DFT results

* Lu₂CoGa₈ (P4/mmm), r2SCAN structure: r²SCAN + spin-orbit coupling + Boltzmann transport with a constant mean free path (remark: not checked against measurements) orbital magnetoresistance with the field perpendicular to the current (three-axis average, field × mean free path = 100 T nm) 2.5 %, orbital magnetoresistance with the field perpendicular to the current (three-axis average, field × mean free path = 1000 T nm) 53 %, longitudinal orbital magnetoresistance Δρ/ρ at Bℓ = 100 T nm, averaged over three axes 1.1 %, longitudinal orbital magnetoresistance Δρ/ρ at Bℓ = 1000 T nm, averaged over three axes 13 %
* full-Heusler Ni₂NbSn, r2SCAN structure: PBEsol + Boltzmann transport with a constant mean free path (remark: not checked against measurements; the lattice has imaginary phonons at 295 K in one or more functionals) orbital magnetoresistance with the field perpendicular to the current (three-axis average, field × mean free path = 100 T nm) 0.25 %, orbital magnetoresistance with the field perpendicular to the current (three-axis average, field × mean free path = 1000 T nm) 11 %, longitudinal orbital magnetoresistance Δρ/ρ at Bℓ = 100 T nm, averaged over three axes 0.25 %, longitudinal orbital magnetoresistance Δρ/ρ at Bℓ = 1000 T nm, averaged over three axes 9.5 %
* La7Ni3 (P63mc), r2SCAN structure: r²SCAN + Boltzmann transport with a constant mean free path (remark: not checked against measurements) orbital magnetoresistance with the field perpendicular to the current (three-axis average, field × mean free path = 100 T nm) 6.0 %, orbital magnetoresistance with the field perpendicular to the current (three-axis average, field × mean free path = 1000 T nm) 120 %, longitudinal orbital magnetoresistance Δρ/ρ at Bℓ = 100 T nm, averaged over three axes 3.0 %, longitudinal orbital magnetoresistance Δρ/ρ at Bℓ = 1000 T nm, averaged over three axes 38 %
* TaNiP (Pnma), r2SCAN structure, axes b < a < c: PBEsol + Boltzmann transport with a constant mean free path (remark: not checked against measurements) orbital magnetoresistance with the field perpendicular to the current (three-axis average, field × mean free path = 100 T nm) 6.7 %, orbital magnetoresistance with the field perpendicular to the current (three-axis average, field × mean free path = 1000 T nm) 190 %, longitudinal orbital magnetoresistance Δρ/ρ at Bℓ = 100 T nm, averaged over three axes 3.7 %, longitudinal orbital magnetoresistance Δρ/ρ at Bℓ = 1000 T nm, averaged over three axes 45 %
* Zr₂SnC MAX phase, r2SCAN structure: LAK + Boltzmann transport with a constant mean free path (remark: not checked against measurements) orbital magnetoresistance with the field perpendicular to the current (three-axis average, field × mean free path = 100 T nm) 0.68 %, orbital magnetoresistance with the field perpendicular to the current (three-axis average, field × mean free path = 1000 T nm) 24 %, longitudinal orbital magnetoresistance Δρ/ρ at Bℓ = 100 T nm, averaged over three axes 0.29 %, longitudinal orbital magnetoresistance Δρ/ρ at Bℓ = 1000 T nm, averaged over three axes 7.0 %
* WC-type NbN, r2SCAN structure: PBEsol + Boltzmann transport with a constant mean free path (remark: not checked against measurements) orbital magnetoresistance with the field perpendicular to the current (three-axis average, field × mean free path = 100 T nm) 0.82 %, orbital magnetoresistance with the field perpendicular to the current (three-axis average, field × mean free path = 1000 T nm) 57 %, longitudinal orbital magnetoresistance Δρ/ρ at Bℓ = 100 T nm, averaged over three axes 0.024 %, longitudinal orbital magnetoresistance Δρ/ρ at Bℓ = 1000 T nm, averaged over three axes 1.0 %
* CaPdCd (Pnma), r2SCAN structure, axes b < a < c: r²SCAN + spin-orbit coupling + Boltzmann transport with a constant mean free path (remark: not checked against measurements) orbital magnetoresistance with the field perpendicular to the current (three-axis average, field × mean free path = 100 T nm) 4.5 %, orbital magnetoresistance with the field perpendicular to the current (three-axis average, field × mean free path = 1000 T nm) 82 %, longitudinal orbital magnetoresistance Δρ/ρ at Bℓ = 100 T nm, averaged over three axes 1.6 %, longitudinal orbital magnetoresistance Δρ/ρ at Bℓ = 1000 T nm, averaged over three axes 20 %
* La₂PI₂ (P3̄m1), r2SCAN structure: PBEsol + Boltzmann transport with a constant mean free path (remark: not checked against measurements; without dispersion, so weakly bound layers or chains may lie too far apart) orbital magnetoresistance with the field perpendicular to the current (three-axis average, field × mean free path = 100 T nm) 0.52 %, orbital magnetoresistance with the field perpendicular to the current (three-axis average, field × mean free path = 1000 T nm) 34 %, longitudinal orbital magnetoresistance Δρ/ρ at Bℓ = 100 T nm, averaged over three axes 0.22 %, longitudinal orbital magnetoresistance Δρ/ρ at Bℓ = 1000 T nm, averaged over three axes 14 %
* Sc₂Ni (Fd3̄m), r2SCAN structure: LAK + Boltzmann transport with a constant mean free path (remark: not checked against measurements) orbital magnetoresistance with the field perpendicular to the current (three-axis average, field × mean free path = 100 T nm) 1.9 %, orbital magnetoresistance with the field perpendicular to the current (three-axis average, field × mean free path = 1000 T nm) 46 %, longitudinal orbital magnetoresistance Δρ/ρ at Bℓ = 100 T nm, averaged over three axes 0.98 %, longitudinal orbital magnetoresistance Δρ/ρ at Bℓ = 1000 T nm, averaged over three axes 18 %
* YNiAl (P6̄2m), r2SCAN structure: PBEsol + Boltzmann transport with a constant mean free path (remark: not checked against measurements) orbital magnetoresistance with the field perpendicular to the current (three-axis average, field × mean free path = 100 T nm) 2.0 %, orbital magnetoresistance with the field perpendicular to the current (three-axis average, field × mean free path = 1000 T nm) 53 %, longitudinal orbital magnetoresistance Δρ/ρ at Bℓ = 100 T nm, averaged over three axes 1.1 %, longitudinal orbital magnetoresistance Δρ/ρ at Bℓ = 1000 T nm, averaged over three axes 25 %
* CuBi (Pmma), r2SCAN structure, axes b < a < c: r²SCAN + Boltzmann transport with a constant mean free path (remark: not checked against measurements; without dispersion, so weakly bound layers or chains may lie too far apart) orbital magnetoresistance with the field perpendicular to the current (three-axis average, field × mean free path = 100 T nm) 3.8 %, orbital magnetoresistance with the field perpendicular to the current (three-axis average, field × mean free path = 1000 T nm) 71 %, longitudinal orbital magnetoresistance Δρ/ρ at Bℓ = 100 T nm, averaged over three axes 1.7 %, longitudinal orbital magnetoresistance Δρ/ρ at Bℓ = 1000 T nm, averaged over three axes 22 %
* TiSb₂ (I4/mcm), r2SCAN structure: PBEsol + Boltzmann transport with a constant mean free path (remark: not checked against measurements) orbital magnetoresistance with the field perpendicular to the current (three-axis average, field × mean free path = 100 T nm) 3.5 %, orbital magnetoresistance with the field perpendicular to the current (three-axis average, field × mean free path = 1000 T nm) 110 %, longitudinal orbital magnetoresistance Δρ/ρ at Bℓ = 100 T nm, averaged over three axes 2.6 %, longitudinal orbital magnetoresistance Δρ/ρ at Bℓ = 1000 T nm, averaged over three axes 41 %
* TiP-type ZrP, r2SCAN structure: HSE06 + Boltzmann transport with a constant mean free path (remark: not checked against measurements) orbital magnetoresistance with the field perpendicular to the current (three-axis average, field × mean free path = 100 T nm) 4.1 %, orbital magnetoresistance with the field perpendicular to the current (three-axis average, field × mean free path = 1000 T nm) 110 %, longitudinal orbital magnetoresistance Δρ/ρ at Bℓ = 100 T nm, averaged over three axes 2.2 %, longitudinal orbital magnetoresistance Δρ/ρ at Bℓ = 1000 T nm, averaged over three axes 37 %
* Zr₃Cu₄Si₄ (Immm), r2SCAN structure, axes a < b < c: r²SCAN + Boltzmann transport with a constant mean free path (remark: not checked against measurements) orbital magnetoresistance with the field perpendicular to the current (three-axis average, field × mean free path = 100 T nm) 1.6 %, orbital magnetoresistance with the field perpendicular to the current (three-axis average, field × mean free path = 1000 T nm) 46 %, longitudinal orbital magnetoresistance Δρ/ρ at Bℓ = 100 T nm, averaged over three axes 0.87 %, longitudinal orbital magnetoresistance Δρ/ρ at Bℓ = 1000 T nm, averaged over three axes 18 %
* La₂Zn₁₇ (R3̄m), r2SCAN structure: HSE06 + Boltzmann transport with a constant mean free path (remark: not checked against measurements) orbital magnetoresistance with the field perpendicular to the current (three-axis average, field × mean free path = 100 T nm) 4.2 %, orbital magnetoresistance with the field perpendicular to the current (three-axis average, field × mean free path = 1000 T nm) 100 %, longitudinal orbital magnetoresistance Δρ/ρ at Bℓ = 100 T nm, averaged over three axes 2.3 %, longitudinal orbital magnetoresistance Δρ/ρ at Bℓ = 1000 T nm, averaged over three axes 29 %
* SrAg (Pnma), r2SCAN structure, axes b < c < a: HSE06 + Boltzmann transport with a constant mean free path (remark: not checked against measurements) orbital magnetoresistance with the field perpendicular to the current (three-axis average, field × mean free path = 100 T nm) 3.0 %, orbital magnetoresistance with the field perpendicular to the current (three-axis average, field × mean free path = 1000 T nm) 57 %, longitudinal orbital magnetoresistance Δρ/ρ at Bℓ = 100 T nm, averaged over three axes 1.3 %, longitudinal orbital magnetoresistance Δρ/ρ at Bℓ = 1000 T nm, averaged over three axes 22 %
* SrNb₄O₆ (P4/mmm), r2SCAN structure: r²SCAN + spin-orbit coupling + Boltzmann transport with a constant mean free path (remark: not checked against measurements) orbital magnetoresistance with the field perpendicular to the current (three-axis average, field × mean free path = 100 T nm) 1.7 %, orbital magnetoresistance with the field perpendicular to the current (three-axis average, field × mean free path = 1000 T nm) 89 %, longitudinal orbital magnetoresistance Δρ/ρ at Bℓ = 100 T nm, averaged over three axes 1.0 %, longitudinal orbital magnetoresistance Δρ/ρ at Bℓ = 1000 T nm, averaged over three axes 18 %
* ScNiP (Pnma), r2SCAN structure, axes b < a < c: PBEsol + Boltzmann transport with a constant mean free path (remark: not checked against measurements; its Fermi surface is small, so slight doping could change this greatly) orbital magnetoresistance with the field perpendicular to the current (three-axis average, field × mean free path = 100 T nm) 5.6 %, orbital magnetoresistance with the field perpendicular to the current (three-axis average, field × mean free path = 1000 T nm) 180 %, longitudinal orbital magnetoresistance Δρ/ρ at Bℓ = 100 T nm, averaged over three axes 1.2 %, longitudinal orbital magnetoresistance Δρ/ρ at Bℓ = 1000 T nm, averaged over three axes 18 %
* Li₂Tl (Cmcm), r2SCAN structure, axes a < c < b: HSE06 + Boltzmann transport with a constant mean free path (remark: not checked against measurements) orbital magnetoresistance with the field perpendicular to the current (three-axis average, field × mean free path = 100 T nm) 1.6 %, orbital magnetoresistance with the field perpendicular to the current (three-axis average, field × mean free path = 1000 T nm) 37 %, longitudinal orbital magnetoresistance Δρ/ρ at Bℓ = 100 T nm, averaged over three axes 0.48 %, longitudinal orbital magnetoresistance Δρ/ρ at Bℓ = 1000 T nm, averaged over three axes 13 %
* PtSbS (P2₁3), r2SCAN structure: PBEsol + Boltzmann transport with a constant mean free path (remark: not checked against measurements) orbital magnetoresistance with the field perpendicular to the current (three-axis average, field × mean free path = 100 T nm) 1.8 %, orbital magnetoresistance with the field perpendicular to the current (three-axis average, field × mean free path = 1000 T nm) 52 %, longitudinal orbital magnetoresistance Δρ/ρ at Bℓ = 100 T nm, averaged over three axes 0.69 %, longitudinal orbital magnetoresistance Δρ/ρ at Bℓ = 1000 T nm, averaged over three axes 17 %
* CaZnPb (P6₃/mmc), r2SCAN structure: r²SCAN + Boltzmann transport with a constant mean free path (remark: not checked against measurements) orbital magnetoresistance with the field perpendicular to the current (three-axis average, field × mean free path = 100 T nm) 3.1 %, orbital magnetoresistance with the field perpendicular to the current (three-axis average, field × mean free path = 1000 T nm) 130 %, longitudinal orbital magnetoresistance Δρ/ρ at Bℓ = 100 T nm, averaged over three axes 0.57 %, longitudinal orbital magnetoresistance Δρ/ρ at Bℓ = 1000 T nm, averaged over three axes 9.2 %
* Li₂AuSn (F4̄3m), r2SCAN structure: r²SCAN + spin-orbit coupling + Boltzmann transport with a constant mean free path (remark: not checked against measurements) orbital magnetoresistance with the field perpendicular to the current (three-axis average, field × mean free path = 100 T nm) 0.51 %, orbital magnetoresistance with the field perpendicular to the current (three-axis average, field × mean free path = 1000 T nm) 21 %, longitudinal orbital magnetoresistance Δρ/ρ at Bℓ = 100 T nm, averaged over three axes 0.50 %, longitudinal orbital magnetoresistance Δρ/ρ at Bℓ = 1000 T nm, averaged over three axes 17 %
* HfOsGe (P-62m), r2SCAN structure: HSE06 + Boltzmann transport with a constant mean free path (remark: not checked against measurements) orbital magnetoresistance with the field perpendicular to the current (three-axis average, field × mean free path = 100 T nm) 1.1 %, orbital magnetoresistance with the field perpendicular to the current (three-axis average, field × mean free path = 1000 T nm) 49 %, longitudinal orbital magnetoresistance Δρ/ρ at Bℓ = 100 T nm, averaged over three axes 0.48 %, longitudinal orbital magnetoresistance Δρ/ρ at Bℓ = 1000 T nm, averaged over three axes 12 %
* L21 Ni₂HfGa, r2SCAN structure: LAK + Boltzmann transport with a constant mean free path (remark: not checked against measurements) orbital magnetoresistance with the field perpendicular to the current (three-axis average, field × mean free path = 100 T nm) 1.4 %, orbital magnetoresistance with the field perpendicular to the current (three-axis average, field × mean free path = 1000 T nm) 38 %, longitudinal orbital magnetoresistance Δρ/ρ at Bℓ = 100 T nm, averaged over three axes 0.84 %, longitudinal orbital magnetoresistance Δρ/ρ at Bℓ = 1000 T nm, averaged over three axes 13 %
* BaCu₈As₄ (I4/m), r2SCAN structure: r²SCAN + Boltzmann transport with a constant mean free path (remark: not checked against measurements) orbital magnetoresistance with the field perpendicular to the current (three-axis average, field × mean free path = 100 T nm) 2.4 %, orbital magnetoresistance with the field perpendicular to the current (three-axis average, field × mean free path = 1000 T nm) 53 %, longitudinal orbital magnetoresistance Δρ/ρ at Bℓ = 100 T nm, averaged over three axes 1.3 %, longitudinal orbital magnetoresistance Δρ/ρ at Bℓ = 1000 T nm, averaged over three axes 23 %
* Ru₉Zn₇Sb₈ (Fm3̄m), r2SCAN structure: r²SCAN + Boltzmann transport with a constant mean free path (remark: not checked against measurements) orbital magnetoresistance with the field perpendicular to the current (three-axis average, field × mean free path = 100 T nm) 2.1 %, orbital magnetoresistance with the field perpendicular to the current (three-axis average, field × mean free path = 1000 T nm) 72 %, longitudinal orbital magnetoresistance Δρ/ρ at Bℓ = 100 T nm, averaged over three axes 1.5 %, longitudinal orbital magnetoresistance Δρ/ρ at Bℓ = 1000 T nm, averaged over three axes 33 %
* Ta2Be (I4/mcm), r2SCAN structure: r²SCAN + spin-orbit coupling + Boltzmann transport with a constant mean free path (remark: not checked against measurements) orbital magnetoresistance with the field perpendicular to the current (three-axis average, field × mean free path = 100 T nm) 1.7 %, orbital magnetoresistance with the field perpendicular to the current (three-axis average, field × mean free path = 1000 T nm) 57 %, longitudinal orbital magnetoresistance Δρ/ρ at Bℓ = 100 T nm, averaged over three axes 0.59 %, longitudinal orbital magnetoresistance Δρ/ρ at Bℓ = 1000 T nm, averaged over three axes 13 %
* rutile-type OsO₂, r2SCAN structure: LAK + Boltzmann transport with a constant mean free path (remark: not checked against measurements) orbital magnetoresistance with the field perpendicular to the current (three-axis average, field × mean free path = 100 T nm) 1.2 %, orbital magnetoresistance with the field perpendicular to the current (three-axis average, field × mean free path = 1000 T nm) 31 %, longitudinal orbital magnetoresistance Δρ/ρ at Bℓ = 100 T nm, averaged over three axes 1.0 %, longitudinal orbital magnetoresistance Δρ/ρ at Bℓ = 1000 T nm, averaged over three axes 15 %
* HfPdGa (P6̄2c), r2SCAN structure: HSE06 + Boltzmann transport with a constant mean free path (remark: not checked against measurements) orbital magnetoresistance with the field perpendicular to the current (three-axis average, field × mean free path = 100 T nm) 2.1 %, orbital magnetoresistance with the field perpendicular to the current (three-axis average, field × mean free path = 1000 T nm) 51 %, longitudinal orbital magnetoresistance Δρ/ρ at Bℓ = 100 T nm, averaged over three axes 1.1 %, longitudinal orbital magnetoresistance Δρ/ρ at Bℓ = 1000 T nm, averaged over three axes 27 %
* Nb₅Ge₃ (P6₃/mcm), r2SCAN structure: r²SCAN + Boltzmann transport with a constant mean free path (remark: not checked against measurements) orbital magnetoresistance with the field perpendicular to the current (three-axis average, field × mean free path = 100 T nm) 4.9 %, orbital magnetoresistance with the field perpendicular to the current (three-axis average, field × mean free path = 1000 T nm) 89 %, longitudinal orbital magnetoresistance Δρ/ρ at Bℓ = 100 T nm, averaged over three axes 2.3 %, longitudinal orbital magnetoresistance Δρ/ρ at Bℓ = 1000 T nm, averaged over three axes 39 %
* hcp Hf (P63/mmc), r2SCAN structure: r²SCAN + spin-orbit coupling + Boltzmann transport with a constant mean free path (remark: not checked against measurements) orbital magnetoresistance with the field perpendicular to the current (three-axis average, field × mean free path = 100 T nm) 0.59 %, orbital magnetoresistance with the field perpendicular to the current (three-axis average, field × mean free path = 1000 T nm) 22 %, longitudinal orbital magnetoresistance Δρ/ρ at Bℓ = 100 T nm, averaged over three axes 0.047 %, longitudinal orbital magnetoresistance Δρ/ρ at Bℓ = 1000 T nm, averaged over three axes 1.2 %
* ScRu2 (P63/mmc), r2SCAN structure: HSE06 + Boltzmann transport with a constant mean free path (remark: not checked against measurements) orbital magnetoresistance with the field perpendicular to the current (three-axis average, field × mean free path = 100 T nm) 2.3 %, orbital magnetoresistance with the field perpendicular to the current (three-axis average, field × mean free path = 1000 T nm) 56 %, longitudinal orbital magnetoresistance Δρ/ρ at Bℓ = 100 T nm, averaged over three axes 1.0 %, longitudinal orbital magnetoresistance Δρ/ρ at Bℓ = 1000 T nm, averaged over three axes 18 %